- cleavage of bromine from surface-bound SiHBr2, with SiHBr and Br both staying adsorbed, on Mo5Si3(110) terminated by silicon: rev-vdW-DF2 TS Si···Br distance (bond cleavage) 2.75 Å, imaginary frequency of the transition state (magnitude, rigid slab) 92 cm-1, net charge on the adsorbate at the saddle point (Bader partitioning) -0.49 e, ΔZPE‡ (forward) -0.03 eV
- reaction SiBr2I* → SiBrI* + Br* on Si-terminated ZrSi2(021) (axes c < a < b): rev-vdW-DF2 (remark: the saddle is mainly another motion than the bond's breaking) TS Si···Br distance (bond cleavage) 2.34 Å, imaginary frequency of the transition state (magnitude, rigid slab) 10 cm-1, net charge on the adsorbate at the saddle point (Bader partitioning) -0.50 e, ΔZPE‡ (forward) 0.00 eV